DFT results

a Ga vacancy with added H near the interface of amorphous Al2O3 on amorphous InGa3Zn2O8, 2.2 Å into the amorphous InGa3Zn2O8 from interface 1
functional: HSE06
remark: one site in one model; a metastable level; the defect moves or rebonds away from this site; this method missed its lab check
transition level above valence band of amorphous InGa3Zn2O8 (-1/-2): 1.10 eV

O vacancy with added N near the amorphous HfO2/amorphous InGa3Zn2O8 interface, at a depth of 5.8 Å in amorphous HfO2 from interface 1
functional: HSE06
remark: one site in one model; a metastable level; includes a wider rearrangement of the stack; this method missed its lab check
transition level above valence band of amorphous InGa3Zn2O8 (+4/+3): 2.70 eV
transition level above valence band of amorphous InGa3Zn2O8 (+3/+2): 2.12 eV
transition level above valence band of amorphous InGa3Zn2O8 (+1/0): 2.50 eV